Simulation summary

the first transition state in the aqueous cleavage of the Zn-Se bond of Zn(OH)(H2O)2-SeH (a cluster model of ZnSe) by H3PO4, 3 further explicit waters, etchant at 1 mol/L, a path on which the metal first binds the new group; at this point: Zn-O forms by ωB97M-V/SMD//B3LYP-D4 => Zn-Se Wiberg bond order (bond to the leaving group) 0.41, intrinsic atomic orbital charge on the central Zn 1.46 e, intrinsic atomic orbital charge on the leaving Se -0.78 e, Zn-O Wiberg bond order (forming bond) 0.03